aqueous oxidation of the Si-H bond of Si-H on the dimer of a nine-atom cage cut from Si(100) and capped with H (a cluster model of silicon) by peracetic acid, 3 further explicit waters, etchant at 1 mol/L, one-step oxidation by ωB97M-V/SMD//B3LYP-D4 (remark: this method missed its lab check) => implicit solvation contribution to the free energy barrier at 25 °C -13.9 kJ mol⁻¹, zero-point correction to the Gibbs free energy barrier at 25 °C -2.0 kJ mol⁻¹, thermal enthalpy contribution to the Gibbs free energy of activation at 25 °C 1.0 kJ mol⁻¹, entropic component of the activation free energy (−TΔS, 25 °C) 54.9 kJ mol⁻¹